Calculated properties

[LDA] tetragonal P42/nmc ZrO2, ε_xx = ε_yy = -3% referred to the polar phase's (111) plane, this phase's own lowest-energy orientation (remark: the same calculation in r2SCAN+rVV10 missed its lab check; the tetragonal cell is distorted, and is tetragonal only on average): ΔE relative to the polar Pca2_1 film = -35.5 meV per formula unit
[PBE0-D3(BJ)//ωB97X-D3(BJ)] gas-phase ion-pair dissociation e⁻ + AlH3(CO) → AlH2(CO)⁺ + H⁻ + e⁻ (remark: not checked against measurements): thermochemical threshold at 0 K = 9.49 eV
[RPBE on r²SCAN+rVV10 geometries] single Li atom on freestanding pristine monolayer ZrS2 in the 1T phase (remark: the same calculation in r2SCAN+rVV10 missed its lab check; may not be converged): relative energy of the permeation transition state (reference: isolated atom) = 0.46 eV
[HSE06-D3(BJ)//r²SCAN+rVV10] amorphous InGaZnO4 with 6.9 OH/nm², tricarbonyl(trimethylenemethane)ruthenium adsorbed on a full inhibitor layer of (dimethylamino)trimethylsilane (bound by SiMe3(NMe2) + H* → SiC3H9* + C2H7N; 3.4 per nm²), in-plane cell area 1.16 nm² (remark: not checked against measurements; one patch of a glass that a learned potential made; the slab has a lower form): E_ads of the molecule (negative = bound) = -0.46 eV
[r²SCAN+rVV10] isolated slab of 10 cation layers cleaved from bulk rutile TiO2 (P42/mnm) along the (001) plane, double-sided adsorption, 12 H2O per side per (2×2) cell of 84 Å² (remark: not checked against measurements; some molecules are loosely bound and turn easily; sensitive to the arrangement of H): mean Bader charge of H2O bound to no cations (at the face with the higher vacuum level) = 0.01 e, average bond distance d_avg on the higher-vacuum-level face for H2O coordinated by 1 cation = 2.20 Å, atoms-in-molecules (AIM) charge averaged over H2O species bonded to 1 cation on the face with the higher-lying vacuum level = 0.01 e
[LDA] wurtzite Al0.67Sc0.33N with Y on 16.7% of the cation sites, (0001) film at +1% biaxial strain, one quasi-random Al24Sc16Y8N48 cell (remark: the same calculation in r2SCAN+rVV10 missed its lab check): k_t² = 37.3 %
[r²SCAN ΔSCF on r²SCAN+rVV10 geometries] Ru(0001)-p(2×2)-O (θ = 1/4, hcp sites), surface Ru atom (bonded to H and 9 Ru, and to C of the adsorbate; 1.2 Å below the adsorbate-free surface's top heavy atom) beside intact adsorbed (benzene)(1,3-cyclohexadiene)ruthenium, surface coverage 0.99 nm⁻² (remark: its lab check passed, but had no case like this): ruthenium 3d5/2 electron binding energy below the Fermi level after calibration against a single experimental peak = 279.59 eV, Ru 3d5/2 binding energy shift relative to the substrate peak = -0.41 eV, initial-state part of BE(Ru 3d5/2) − BE(substrate Ru 3d5/2) = -0.40 eV, relaxation contribution to the Ru 3d5/2 chemical shift with respect to the substrate peak = -0.01 eV
[CCSD(T)//ωB97X-D3(BJ)] reaction GaBr3(CO)(g) + e⁻ → GaBr3⁺(g) + CO(g) + 2e⁻ (remark: not checked against measurements): thermochemical threshold at 0 K = 10.72 eV
[RPBE//rev-vdW-DF2] the reaction (Cp)* → CHCHCHCHCH* on Ni(111) (remark: not checked against measurements): reaction energy with each species adsorbed separately = 0.70 eV
[LAK + Landauer transport] the asymmetric 61° grain boundary (-5 5 -2)/(-1 1 1) in θ-CuAl2 (remark: the same calculation in r2SCAN missed its lab check on pure metals' clean boundaries): specific resistance (resistance × area) = 0.505 fΩ m², 1 − T̄ for electrons incident from the (-5 5 -2) grain (T̄ = mean transmission probability) = 31.0 %, 1 − T̄ for electrons incident from the (-1 1 1) grain (T̄ = mean transmission probability) = 33.0 %, Landauer conductance per unit area = 0.6337 ×10¹⁵ S/m²
[PBE0-D3(BJ)] gas-phase reaction CoCp(C2H4)2 + H2 → CoH(C2H4)2 + CpH (remark: not checked against measurements; a ground state's spin is unsure): reaction enthalpy change, ΔH_rxn (298 K) = 127.8 kJ mol⁻¹, entropy change of the reaction at 298 K and 1 bar = 91 J/(mol K)
[collision-limit rate theory on ωB97M-V//ωB97X-D3(BJ)] the gas-phase ligand exchange HfF4 + AlI3 → HfF3I + AlFI2 (remark: not checked against measurements; no saddle was found, and the real rate may be far lower; the pair may be trapped as a complex): upper bound on log10(reaction probability per collision) at 100 °C (high-pressure limit) = -0.1, upper bound on log10(reaction probability per collision) at 200 °C (high-pressure limit) = -0.1, upper bound on log10(reaction probability per collision) at 300 °C (high-pressure limit) = -0.1, upper bound on log10(reaction probability per collision) at 400 °C (high-pressure limit) = -0.1
[r²SCAN+rVV10] (001)-oriented freestanding β-Ga2O3 (C2/m) film 6 cation layers thick, indexed on a 12.2 × 3.0 × 5.8 Å cell, 2×1 cell, with 2 × (O replaced by NH) on each face per 37 Å² cell (remark: not checked against measurements): tensile (+) or compressive (−) surface stress along the cell's 6.08 Å axis = 2.11 N/m, surface stress perpendicular to the 6.08 Å cell edge (tensile positive) = 0.39 N/m, absolute in-plane shear surface stress parallel to the 6.08 Å cell edge = 0.49 N/m
[PBEsol] bare silicon (001) surface with a 2×1 reconstruction, band of the bend of SiH bonded to two Cl and Ge (the higher in wavenumber of 2 such; one mode per cell) at the reacting site after the step SiH2Cl2(g) → SiHCl2* + H* (at the two atoms of one dimer (bare Ge and bare Ge)), 2.4 nm² per periodic cell (remark: not checked against measurements; the product may have lower forms): IR intensity per cell with the field normal to the surface = 0.7 km/mol
[r2SCAN] gallium-doped Hf0.75Zr0.25O2 in the polar Pca2_1 phase, Ga on 6.25% of cation sites with compensating V_O on 1.56% of O sites, zero stress, single Hf23Zr7Ga2O63 SQS, single domain, axis 1 ∥ long axis, axis 3 ∥ P (fluorite reference) (remark: not checked against measurements): piezoelectric strain coefficient d33 = -1.1 pm/V, piezoelectric strain coefficient d31 = -5.6 pm/V, piezoelectric strain coefficient d32 = -2.1 pm/V, piezoelectric strain coefficient d15 = -5.9 pm/V, piezoelectric strain coefficient d24 = 9.9 pm/V, d33,f piezo coefficient of a clamped thin film (c-axis direction) = -3.15 pm/V
[CCSD(T)//ωB97X-D3(BJ)] dissociative electron ionisation of an isolated ZrCl3Br molecule into ZrCl2Br⁺, atomic chlorine and 2 outgoing electrons (remark: not checked against measurements): thermochemical threshold at 0 K = 12.70 eV
[r²SCAN+rVV10] rhombohedral GeTe, argon interstitial defect (remark: the guest may have taken a host atom's site): Bader charge of the Ar atom in charge state 0 = -0.09 e, Bader charge of the Ar atom in charge state -2 = -0.10 e
[scalar-relativistic LDA] two-atom system of uncharged O and Si in free space, lowest-energy state found, classical scattering from the repulsive branch, as a function of c.m. collision energy (remark: not checked against measurements): σ_MT(E = 100 eV) = 2.00 Å², σ_MT(E = 300 eV) = 1.05 Å², σ_MT(E = 1000 eV) = 0.439 Å², σ_MT(E = 3000 eV) = 0.173 Å²
[r²SCAN+rVV10] Cl-substituted a-Al2O3 (initially bare, 5.4 O nm⁻² replaced, 2 Cl for each), 1.11 nm² slab cell (remark: a rebuilt layer, which a real surface needn't reach; one patch of a glass that a learned potential made): initial-state mean Bader charge of the surface aluminum atoms that go on to bond 1 added Cl = 2.57 e, average Bader charge on surface Al atoms with 1 added Cl, after surface modification = 2.56 e, initial mean bond distance to back-bonded O neighbours, intact bonds, for surface Al that takes up 1 added Cl = 1.798 Å, average length of the unbroken Al–O back bonds after surface modification, for surface Al atoms with 1 added Cl attached = 1.818 Å
[r²SCAN+rVV10] clean silicon (001) surface with a 2×1 reconstruction, reaction AsH2C(CH3)3(g) → AsHC(CH3)3* + H* (dissociative adsorption; AsHC(CH3)3 goes to the Si atom and H to the Ge atom) at the two atoms of one dimer (bare Si and bare Ge), in-plane supercell area 2.36 nm²: TS distance between the As and Si atoms that become bonded = 2.38 Å, TS distance between the H and Ge atoms that become bonded = 2.04 Å, TS bond length of the As–H bond that is cleaved = 1.68 Å, lower bound on the imaginary vibrational wavenumber of the transition state = 724 cm^-1
[r2SCAN] tetragonal (P42/nmc) Hf0.5Zr0.5O2 with Ca on 6.25% of the cation sites and compensating vacancies on 3.12% of the O sites, clamped to the polar phase's (111) plane at -2% biaxial strain, in its own lowest orientation, one quasi-random Hf15Zr15Ca2O62 cell (remark: not checked against measurements; the tetragonal cell is distorted, and is tetragonal only on average): smallest pseudocubic lattice constant = 5.094 Å, b_pc (a_pc ≤ b_pc ≤ c_pc) = 5.122 Å, longest pseudocubic lattice constant = 5.149 Å
[HSE06 ΔSCF on r²SCAN+rVV10 geometries] bare wurtzite ZnO(10-10), surface Zn atom (bonded to 3 O, and to N of the adsorbate; 0.1 Å above the adsorbate-free surface's top heavy atom) beside the adsorbed product of the step SiMe3(NMe2) → SiMe3* + NMe2*, coverage 0.75 per nm² (remark: its lab check passed, but had no case like this; the product may have lower forms): Zn 2p3/2 binding energy shift relative to the substrate peak = -0.10 eV
[RPBE on rescaled rev-vdW-DF2 geometries] MnP-type RhSi(011) slab in which one Rh atom 3.3 Å below the Si-terminated surface is replaced by C, unit cell with b < a < c, C leaves the site during geometry optimization (remark: the same calculation in rev-vdW-DF2 missed its lab check on pure metals; a whole plane shifted sideways, so it may depend on the slab's size): formation energy of substitutional C at the Rh site with respect to CH4(g) − 2 H2(g) and Rh(s) = 5.18 eV
[LC-ωPBE-D3(BJ)/SMD//B3LYP-D4] aqueous oxidation of the Si-C bond of Si(OH)3-CH3 (a cluster model of a low-k organosilicate) by H2O2 with F⁻, stepwise oxidation mechanism, with 3 additional explicit waters, etchant as a preformed complex at 1 M (remark: this method missed its lab check; the change with temperature is unreliable): log10 of the Eyring rate constant per bond (s⁻¹) at 80 °C and 1 M preassociated etchant = -17.0